Zr2Co2FeNi (C2/m, #12) by DFT-LDA => magnetic moment per atom 0.4 μB/atom
Hf2ZrVN4 (P-6m2, #187) by PET-MAD-S 1.6 (machine-learned potential) => Hill-averaged shear modulus GH 174.8 GPa, VRH-averaged elastic modulus E 426.9 GPa, elastic stiffness constant C11 500.4 GPa, elastic stiffness constant C12 137.2 GPa, elastic stiffness constant C13 110.5 GPa, elastic stiffness constant C33 579.9 GPa
BeAg2GeTe3Se (P1), +1.5% biaxial strain in the (001) plane by r2SCAN meta-GGA => volume 27 A^3/atom
Cs2V2TeSSe4 (P1, #1) by DFT (PBEsol) => ΔHf -0.8 eV/atom
ZrW2S5Se (Cm), +2.25% biaxial strain in the (001) plane by rev-vdW-DF2 (remark: doubtful) => strain energy Es 7.188 meV/atom
δ-NbNi3 by PET-OMat-S (machine-learned potential) (remark: without LO-TO splitting) => top zone-centre optical mode 259 cm-1
ScIn3Se4Te2 (Cm) by DFT-LDA => calculated E_gap 0.0 eV
Li2MgGeSe3S (P1) by r2SCAN meta-GGA => volume 23 A^3/atom
LaCuAs (P63/mmc, #194) by DFT-LDA => volume 20 A^3/atom
InAlSSe (Pm, #6) by HISS => calculated lowest direct band-gap energy E_dir 2.379 eV
GaAlNP (P-4m2, #115) by optB88-vdW => D(E) averaged from about 0.2 eV below to about 0.2 eV above EF 0.075 states/eV per atom
Sc2GaCu3O6 (C2/m, #12) by PET-MAD-S 1.6 (machine-learned potential) => Hill-averaged shear modulus GH 52.80 GPa, VRH-averaged elastic modulus E 141.8 GPa, ω_max(Γ) of the simulation cell 690.7 cm-1, alloy formation enthalpy from the R-3m parent compounds ScCuO2 and GaCuO2 28.23 meV/atom, Poisson's ratio from the Hill-averaged bulk and shear moduli 0.343, longitudinal wave speed cL in a polycrystal 6.583 km s⁻¹